Calculated properties

K2CuI [Cmcm] by SG4 -> lowest optical-branch frequency at the BZ center (negative for an imaginary mode) 18.51 1/cm
monoclinic CdSbO₂Cl [P2₁/m, #11] by r²SCAN+D4 -> lowest optical-branch frequency at the BZ center (negative for an imaginary mode) 76.10 1/cm, ε∞ (isotropic average) 4.315, long-wavelength refractive index n∞ averaged over polarisation directions 2.077
tetragonal Rh₃Sn [I4/mmm, #139], under biaxial strain of -1% in the (100) plane by DFT (r2SCAN) -> lowest optical-branch frequency at the BZ center (negative for an imaginary mode) 133.8 1/cm
BeSnGe2P4 [I-4] by hybrid DFT (HSE06) -> lowest optical-branch frequency at the BZ center (negative for an imaginary mode) 76.01 1/cm
tetragonal Pb₄CdS₅ [I4, #79] by MACE-MPA-0 (machine-learned potential) -> lowest optical-branch frequency at the BZ center (negative for an imaginary mode) 28.15 1/cm
NaInSnF6 [P312], +0.5% biaxial strain in the (0001) plane by SevenNet-0 (machine-learned potential) -> lowest optical-branch frequency at the BZ center (negative for an imaginary mode) 49.82 1/cm
Na3GaP2O8 [C2/m] by DFT (r2SCAN) -> lowest optical-branch frequency at the BZ center (negative for an imaginary mode) 75.56 1/cm, ε∞ (isotropic average) 2.625, long-wavelength refractive index n∞ averaged over polarisation directions 1.620
monoclinic NiAgCu₂ [P2/m, #10] by PET-OMat-S (machine-learned potential) -> lowest optical-branch frequency at the BZ center (negative for an imaginary mode) 73.42 1/cm
tetragonal Ba₂MgS₂I₂ [I4/mmm, #139] by SevenNet-0 (machine-learned potential) -> lowest optical-branch frequency at the BZ center (negative for an imaginary mode) 45.64 1/cm
Rb2MgO2 [Ibam] by DFT (r2SCAN) -> lowest optical-branch frequency at the BZ center (negative for an imaginary mode) 51.90 1/cm, ε∞ (isotropic average) 2.937, long-wavelength refractive index n∞ averaged over polarisation directions 1.714
cubic NaK₃ZrSe₄ [P-43m, #215] by PET-OMat-S+D3(BJ) (machine-learned potential) -> lowest optical-branch frequency at the BZ center (negative for an imaginary mode) 36.46 1/cm
cubic Ti₃Ag [Pm-3n, #223], (001) biaxial strain, ε∥ = -3%, ε⊥ = 0 by PET-OMat-S (machine-learned potential) -> lowest optical-branch frequency at the BZ center (negative for an imaginary mode) 119.3 1/cm
TiAl3-type Pd₃In, +1.5% uniaxial strain parallel to [110] by hybrid DFT (HSE06) -> lowest optical-branch frequency at the BZ center (negative for an imaginary mode) 132.8 1/cm
tetragonal Ti₂VRh [P4/mmm, #123] by PET-OMat-S (machine-learned potential) -> lowest optical-branch frequency at the BZ center (negative for an imaginary mode) 151.8 1/cm
L10 AuCu, -1% uniaxial strain parallel to [100] by DFT (PBEsol) -> lowest optical-branch frequency at the BZ center (negative for an imaginary mode) 139.4 1/cm
Nb3MoSi2Ge2 [Pmm2] by DFT (PBEsol) -> lowest optical-branch frequency at the BZ center (negative for an imaginary mode) 65.97 1/cm
orthorhombic ZrTaNiSi₃ [Amm2, #38] by hybrid DFT (HSE06) -> lowest optical-branch frequency at the BZ center (negative for an imaginary mode) 122.5 1/cm
stannite-type Cu₂CdSnTe₄, [001] axis strained by +1.6%, remaining dimensions unchanged by DFT (PBEsol) -> lowest optical-branch frequency at the BZ center (negative for an imaginary mode) 43.90 1/cm
Cu2HgSnS4 [I-42m], -2.4% uniaxial strain along [100], other dimensions held by MACE-MPA-0 (machine-learned potential) -> lowest optical-branch frequency at the BZ center (negative for an imaginary mode) 42.27 1/cm
orthorhombic MgSn₅ [Cmmm, #65] by DFT (PBEsol) -> lowest optical-branch frequency at the BZ center (negative for an imaginary mode) 19.78 1/cm
tetragonal SrRuP [P4/nmm, #129], under biaxial strain of -2.4% in the (001) plane by SevenNet-0 (machine-learned potential) -> lowest optical-branch frequency at the BZ center (negative for an imaginary mode) 58.40 1/cm
CaC2-type LaC₂ by DFT (r2SCAN) -> lowest optical-branch frequency at the BZ center (negative for an imaginary mode) 281.8 1/cm
trigonal H₂Mg₂O₃ [P-3m1, #164] by BEEF-vdW -> lowest optical-branch frequency at the BZ center (negative for an imaginary mode) 134.0 1/cm
B2 TiCo [Pm-3m, #221], [001]–[110] shear strain: +2.25% by DFT (PBEsol) -> lowest optical-branch frequency at the BZ center (negative for an imaginary mode) 230.6 1/cm
Ca2CuO3 [Immm], +1.5% uniaxial strain along [001] by hybrid DFT (HSE06) -> lowest optical-branch frequency at the BZ center (negative for an imaginary mode) 159.2 1/cm
hexagonal LaGaGe [P6/mmm, #191] by DFT (PBEsol) -> lowest optical-branch frequency at the BZ center (negative for an imaginary mode) 42.19 1/cm, phonon contribution to the basal-plane electrical resistivity at 300 K 46.88 μΩ cm, c-axis resistivity due to electron-phonon scattering at 300 K 70.59 μΩ cm, electron-phonon interaction constant lambda 0.533, electron mean free path λ (300 K) 5.675 nm
cubic InP [F-43m, #216], [001]–[110] shear strain: +3.6% by MACE-MPA-0 (machine-learned potential) -> lowest optical-branch frequency at the BZ center (negative for an imaginary mode) 277.7 1/cm
monoclinic ordered Zn₀.₇₅Cd₀.₂₅S₀.₂₅Se₀.₂₅Te₀.₅ [Cm, #8] by DFT (PBEsol) -> lowest optical-branch frequency at the BZ center (negative for an imaginary mode) 52.55 1/cm
rhombohedral ordered In₀.₂Ga₀.₈P₀.₆As₀.₄ [R3m, #160], +1% uniaxial strain parallel to [11-20] by hybrid DFT (HSE06) -> lowest optical-branch frequency at the BZ center (negative for an imaginary mode) 45.91 1/cm
tetragonal KNa₄CuO₂Se [P4/mmm, #123] by MACE-MPA-0 (machine-learned potential) -> lowest optical-branch frequency at the BZ center (negative for an imaginary mode) 62.43 1/cm
monoclinic V₂S₅ [C2/c, #15] by PET-OMat-S (machine-learned potential) -> lowest optical-branch frequency at the BZ center (negative for an imaginary mode) 83.42 1/cm
hexagonal AgNb₂B₆ [P6/mmm, #191] by PET-OMAD-S (machine-learned potential) -> lowest optical-branch frequency at the BZ center (negative for an imaginary mode) 25.55 1/cm